Calculated properties

r2SCAN ΔSCF on r2SCAN+rVV10 geometries predicts that a surface Hf atom (bonded to 5 O and N, and to Cl of the adsorbate; 1.2 Å below the adsorbate-free surface's top heavy atom) beside reacted HCl (split into Cl (on Hf) and H (on O)) on aminated (001)-oriented monoclinic HfO2 with surface densities of 3.8 nm⁻² for bridging NH2 and 3.8 nm⁻² for bridging OH (adsorbed at a surface density of 0.95 × 10¹⁴ per cm²) (remark: its lab check passed, but had no case like this; the surface is metastable, as it has a lower form; other products may be lower; less sure for a transition metal in a compound) has a hafnium 4f7/2 core-electron binding energy shift (ΔCEBE) from the same level in the substrate of 0.19 eV, a Hf 4f7/2 initial-state shift vs. the substrate line of 0.08 eV and a core-hole screening contribution to the Hf 4f7/2 BE shift relative to the substrate signal of 0.11 eV.